* Ba$_{2}$PbTi$_{3}$O$_{9}$ (space group P3m1, trigonal): revPBE (remark: doubtful: the cell and its end members may not have kept one structure) BaTiO$_{3}$–PbTiO$_{3}$ mixing energy (R3m endmembers as reference) 1.776 meV atom⁻¹